Computed values

We ran DFT (PBEsol) on the cadmium indium gallium selenide CdInGaSe₄ (space group I4̄, tetragonal) (remark: doubtful) and found that its average high-frequency dielectric constant is 8.250 and its direction-averaged n(0) is 2.872.